{"formula": "a-Si3N4 with 4.3 NH2/nm² and 4.3 NH/nm²", "case": "reaction N-H* + Ru(EtCp)(NC4H4) → N-Ru(EtCp)* + pyrrole (Ru(EtCp)(NC4H4) = (ethylcyclopentadienyl)(pyrrolyl)ruthenium) at a full inhibitor layer of acetylacetone (enol) (bound by Hacac + NH2* → C5H7O2* + NH3; 3.4 per nm²), supercell area 1.16 nm², p_gas = 10 Pa", "xc": "transition-state theory on r2SCAN+rVV10", "remark": "not checked against measurements; from a constrained structure, not a true saddle; its edge-sharing tetrahedra may be unusually reactive; one patch of a glass that a learned potential made; the final products' energy is unknown; the slab has a lower form; with estimated vibrations", "log10 of the net rate per site in s⁻¹ at 150 °C, for this reaction in the absence of competing ones": -63.3, "log10 of the net rate per site in s⁻¹ at 250 °C, for this reaction in the absence of competing ones": -51.6, "log10 of the net rate per site in s⁻¹ at 350 °C, for this reaction in the absence of competing ones": -43.6}
{"formula": "amorphous HfO2 with 6.7 OH per nm²", "case": "reaction O-H* + Hf(NEtMe)4 → O-Hf(NEtMe)3* + HNEtMe (Hf(NEtMe)4 = tetrakis(ethylmethylamido)hafnium) at a full inhibitor layer of butanethiol (bound by BuSH + OH* → C4H9S* + H2O; 3.3 per nm²), 1.19 nm² cell, gas at 10 Pa", "xc": "transition-state theory on rev-vdW-DF2//r2SCAN+rVV10", "remark": "not checked against measurements; a surface atom is drawn up, over an unknown barrier; from a constrained structure, not a true saddle; one patch of a glass that a learned potential made; the separated products may be too high; with estimated vibrations", "log10 of the net rate per site in s⁻¹ at 150 °C, for this reaction in the absence of competing ones": -17.0, "log10 of the net rate per site in s⁻¹ at 250 °C, for this reaction in the absence of competing ones": -15.2, "log10 of the net rate per site in s⁻¹ at 350 °C, for this reaction in the absence of competing ones": -13.9}
{"formula": "clean ruthenium (0001) surface", "case": "reaction HfCp(NMe2)3 → C11H22HfN3* + H* (by C-H scission; HfCp(NMe2)3 = (cyclopentadienyl)tris(dimethylamido)hafnium) at a full inhibitor layer of 1,2,4-triazole (bound by triazole → C2H3N3*; 3.8 per nm²), less one molecule per cell,, supercell area 1.57 nm², p_gas = 10 Pa", "xc": "transition-state theory on r2SCAN+rVV10", "remark": "not checked against measurements; assumes that the H is carried off; with estimated vibrations", "log10 of the net rate per site in s⁻¹ at 150 °C, for this reaction in the absence of competing ones": 0.1, "log10 of the net rate per site in s⁻¹ at 250 °C, for this reaction in the absence of competing ones": -1.1, "log10 of the net rate per site in s⁻¹ at 350 °C, for this reaction in the absence of competing ones": -2.0}
{"formula": "SiOCH model surface of methylated a-SiO2 (2.8 Si-CH3/nm², 1.4 OH/nm²)", "case": "reaction O-[C4H12NSi]* + Ta(NMe2)5 → O-Ta(NMe2)4* + [C4H12NSi]NMe2 (Ta(NMe2)5 = pentakis(dimethylamido)tantalum) at a full inhibitor layer of bis(dimethylamino)dimethylsilane (bound by SiMe2(NMe2)2 + H* → SiC4H12N* + C2H7N; 0.7 per nm²), supercell area 1.45 nm², p_gas = 10 Pa", "xc": "transition-state theory on optB88-vdW//r2SCAN+rVV10", "remark": "not checked against measurements; a higher saddle may lie on the way; from a constrained structure, not a true saddle; one patch of a glass that a learned potential made; the slab may have a lower form; with estimated vibrations", "log10 of the net rate per site in s⁻¹ at 150 °C, for this reaction in the absence of competing ones": -26.8, "log10 of the net rate per site in s⁻¹ at 250 °C, for this reaction in the absence of competing ones": -22.1, "log10 of the net rate per site in s⁻¹ at 350 °C, for this reaction in the absence of competing ones": -18.8}
{"formula": "bare W(110)", "case": "reaction MoOCl4 → MoOCl3* + Cl* at a full inhibitor layer of butylphosphonic acid (bound by BuPO3H2 → PC4H10O3* + ½ H2; 5.4 per nm²), 1.48 nm² cell, gas at 10 Pa", "xc": "transition-state theory on r2SCAN+rVV10", "remark": "not checked against measurements; each molecule is taken to wait as the bound ion; from a constrained structure, not a true saddle; includes a rearrangement of the surface; the adsorbed precursor is ionized, so this holds only at about one per cell; the inhibitors move aside, over an unknown barrier; the product can fall back, so it assumes a further step that takes 1 s; the top may be a constrained point on the way into the layer; with estimated vibrations", "log10 of the net rate per site in s⁻¹ at 250 °C, for this reaction in the absence of competing ones": -12.0, "log10 of the net rate per site in s⁻¹ at 400 °C, for this reaction in the absence of competing ones": -9.6, "log10 of the net rate per site in s⁻¹ at 550 °C, for this reaction in the absence of competing ones": -8.1}
{"formula": "a-Al2O3 with a surface OH coverage of 7.2 per nm²", "case": "reaction O-H* + RuO4 → O-RuO3(OH)*, supercell area 1.11 nm², p_gas = 10 Pa", "xc": "transition-state theory on optB88-vdW//r2SCAN+rVV10", "remark": "r2SCAN+rVV10 missed its lab check on sticking probabilities; includes a surface proton's move; one patch of a glass that a learned potential made; other bonds change too; the product can fall back, so it assumes a further step that takes 1 s; the slab has a lower form; with estimated vibrations", "log10 of the net rate per site in s⁻¹ at 150 °C, for this reaction in the absence of competing ones": -14.2, "log10 of the net rate per site in s⁻¹ at 250 °C, for this reaction in the absence of competing ones": -14.1, "log10 of the net rate per site in s⁻¹ at 350 °C, for this reaction in the absence of competing ones": -14.1, "log10 of the net rate per site in s⁻¹ at 450 °C, for this reaction in the absence of competing ones": -14.0}
{"formula": "TiN(100) (clean surface)", "case": "reaction Mo(C6H6)2 → C12H11Mo* + H* (by C-H scission, on the surface's metal atoms) at a full inhibitor layer of butanethiol (bound by BuSH → C4H9S* + ½ H2; 5.6 per nm²), less one molecule per cell,, supercell area 1.78 nm², p_gas = 10 Pa", "xc": "transition-state theory on optB88-vdW//r2SCAN+rVV10", "remark": "not checked against measurements; a spectator ligand has slipped on or left its metal; a structure isn't fully relaxed; assumes that the H is carried off; no saddle was found; other bonds change too; the inhibitors move aside, over an unknown barrier; the products lie above the transition state; the reference layer relaxed to a lower form; with estimated vibrations", "log10 of the net rate per site in s⁻¹ at 150 °C, for this reaction in the absence of competing ones": -34.0, "log10 of the net rate per site in s⁻¹ at 250 °C, for this reaction in the absence of competing ones": -27.5, "log10 of the net rate per site in s⁻¹ at 350 °C, for this reaction in the absence of competing ones": -23.1}
{"formula": "clean molybdenum (110) surface", "case": "reaction [C4H7O]* + Hf(NMe2)4 → NMe2* + [C4H7O]Hf(NMe2)3* (Hf(NMe2)4 = tetrakis(dimethylamido)hafnium) at a full inhibitor layer of butanal (bound by butanal → C4H7O* + ½ H2; 5.9 per nm²), supercell area 1.54 nm², p_gas = 10 Pa", "xc": "transition-state theory on optB88-vdW//r2SCAN+rVV10", "remark": "not checked against measurements; from a constrained structure, not a true saddle; the final products' energy is unknown; with estimated vibrations", "log10 of the net rate per site in s⁻¹ at 150 °C, for this reaction in the absence of competing ones": -62.7, "log10 of the net rate per site in s⁻¹ at 250 °C, for this reaction in the absence of competing ones": -51.9, "log10 of the net rate per site in s⁻¹ at 350 °C, for this reaction in the absence of competing ones": -44.5}